{"formula": "Cs5HF4", "sg": "I4/m", "case": "(1 1 0) face, 6.7 Å film", "xc": "r2SCAN+D3(BJ)-ATM+SOC", "ionization potential [eV]": 3.29}
{"formula": "Ba2RhAgN", "sg": "P4/mmm", "case": "O substitutional on N, 1 in 6", "xc": "r²SCAN", "average DOS within approximately ±0.4 eV of the Fermi level [states/eV per atom]": 0.395}